CO2 (space group P42/mnm), at 1.5 GPa | DFT-LDA | theoretical energy gap: 6.28 eV
Ir2Bi5O12 (space group C2/m) | GGA-PBEsol | formation energy: -1.15 eV/atom
BeSnPAs (space group Cc) | r²SCAN | unit-cell parameter a: 7.793 Å | b: 7.793 Å | lattice parameter c: 6.755 Å | density: 4.615 g/cm^3 | mean distance to the closest neighbouring atom: 2.298 Å | lattice parameter β (conventional cell): 125.0 degrees
TiFe5B2 (space group Immm) | PBEsol+DMFT | largest screened d-shell local moment in the paramagnetic phase: 1.459 μ_B | maximum instantaneous local moment of a d shell: 2.155 μ_B
Sc2Ni9Ga (space group P4/mmm) | GGA-PBEsol | polycrystalline transverse sound velocity: 3.081 km/s | Debye temperature (elastic): 450.9 K
MnSn2 (space group P4/mmm) | DFT-LDA (remark: not the ground state) | magnetization M: 0.95 μ_B/atom
HgFeRh4Al2 (space group P4/mmm) | N12 | near-Fermi-level density of states (DOS, window half-width ≈ 0.2 eV): 0.348 states/eV per atom | spin polarisation in the vicinity of the Fermi level: -40.86 % | largest atomic spin magnetic moment: 3.026 μ_B
ErAuZn4 (space group F-43m) | PET-OMat-S (machine-learned potential) | elastic constant C11: 34.80 GPa | elastic constant C12: 96.87 GPa | elastic constant C44: -7.29 GPa
Y3Ta2N5O2 (space group I4/mmm) | HSE | average volume per atom: 13.2 Å^3/atom
Co2B (space group I4/mcm), +1% [110] uniaxial strain | GGA-PBEsol | magnetization M: 0.60 μ_B/atom [observed: unstrained Co2B (I4/mcm): saturation moment per atom 0.507 μB (printed per 3d atom)]
Zr4PbC2Se (space group P-6m2) | HSE | near-Fermi-level density of states (DOS, window half-width ≈ 0.2 eV): 0.316 states/eV per atom
Li4CdN2 (space group C2/m), -2.4% biaxial strain in the (0001) plane | r²SCAN+D4 | absorption edge at α = 10 μm⁻¹: 2.220 eV | 589 nm reflectivity: 29.10 % | real part of the complex refractive index at 589 nm: 3.317 | real part of the complex refractive index at 193 nm: 1.391 | Im(ñ) at 193 nm: 1.191